r2SCAN gives CuTcF6 (P-1) a formation energy of -2.22 eV atom⁻¹.
PBE gives Gd2CrS4 (I-42d) a cell volume per atom of 24.7 Å^3/atom.